First-principles data

zinc blende Ga0.75Sc0.25N with In on 8.33% of the cation sites, stress-free, one quasi-random Ga32Sc12In4N48 cell
functional: DFT-LDA
remark: not checked against measurements
energy relative to the wurtzite phase: 47.8 meV per formula unit

rock salt Al0.75Sc0.25N with Hf on 6.25% of the cation sites and compensating vacancies on 2.08% of the cation sites, stress-free, one quasi-random Al32Sc12Hf3N48 cell
functional: HSE06 on r2SCAN+rVV10 geometries
remark: the same calculation in r2SCAN+rVV10 missed its lab check
energy relative to the wurtzite phase: 118.7 meV per formula unit

Mg/Ta co-doped rocksalt AlN with 25% Mg and 12.5% Ta on the cation sites, zero stress, one Al30Mg12Ta6N48 special quasirandom structure (SQS)
functional: DFT (PBEsol)
remark: the same calculation in r2SCAN+rVV10 missed its lab check
energy relative to the wurtzite phase: 30.5 meV per formula unit

zinc blende Al0.83Sc0.17N doped with 4.17% Lu on the cation sites, zero stress, one Al38Sc8Lu2N48 special quasirandom structure (SQS)
functional: r2SCAN meta-GGA
remark: not checked against measurements
energy relative to the wurtzite phase: 82.3 meV per formula unit

cubic zinc-blende AlN with 12.5% of the cations substituted by Mg and 4.17% by Mo, zero stress, one Al40Mg6Mo2N48 special quasirandom structure (SQS)
functional: r2SCAN meta-GGA
remark: not checked against measurements
energy relative to the wurtzite phase: 53.4 meV per formula unit

layered hexagonal (held flat) GaN with Er on 50% of the cation sites, stress-free, one quasi-random Ga24Er24N48 cell
functional: r2SCAN+rVV10
remark: not checked against measurements
energy relative to the wurtzite phase: 140.8 meV per formula unit

co-substituted layered hexagonal Al0.67Sc0.33N (no buckling allowed) with Mg at a cation fraction of 2.08% and O at an anion fraction of 2.08%, zero stress, one Al31Sc16MgN47O special quasirandom structure (SQS)
functional: r2SCAN+rVV10
remark: not checked against measurements
energy relative to the wurtzite phase: 70.8 meV per formula unit

rock-salt AlN with 12.5% Ge substitution and 4.17% compensating cation vacancies (both per cation site), zero stress, one Al40Ge6N48 special quasirandom structure (SQS)
functional: DFT (PBEsol)
remark: the same calculation in r2SCAN+rVV10 missed its lab check
energy relative to the wurtzite phase: 246.5 meV per formula unit

rs-AlN doped with 18.8 cat.% Zn and compensated by V_N on 6.25% of the N sites, zero stress, one Al39Zn9N45 special quasirandom structure (SQS)
functional: r2SCAN+rVV10
remark: this method missed its lab check
energy relative to the wurtzite phase: 293.3 meV per formula unit

zincblende Ga0.75Sc0.25N doped with O on 6.25% of anion sites and compensated by vacancies on 2.08% of cation sites, zero stress, one Ga35Sc12N45O3 special quasirandom structure (SQS)
functional: r2SCAN+rVV10
remark: not checked against measurements
energy relative to the wurtzite phase: 50.2 meV per formula unit

zinc blende ZnO with uncompensated vacancies on 4.17% of the O sites, unstrained Zn48O46 supercell
functional: r2SCAN+rVV10
remark: not checked against measurements
energy relative to the wurtzite phase: 17.9 meV per formula unit

layered hexagonal phase of GaN with a dysprosium cation fraction of 8.33%, constrained to stay flat, zero stress, one Ga44Dy4N48 special quasirandom structure (SQS)
functional: DFT (PBEsol)
remark: not checked against measurements
energy relative to the wurtzite phase: 394.9 meV per formula unit